molybdenite (MoS₂) [P6₃/mmc, #194], point defect Hᵢ, 2H polytype, at the measured lattice, charge +1, atom: Mo with 6 S at 2.37 to 2.42 Å, 3.4 Å from the defect; r²SCAN ΔSCF (remark: such values missed their lab check, which had only other elements); Mo 3d core-level binding energy shift from the defect-free crystal 0.44 eV; Mo 3d BE shift due to initial-state effects, relative to the perfect lattice 0.45 eV; ΔE_B(Mo 3d) due to final-state effects (vs. the pristine host) -0.01 eV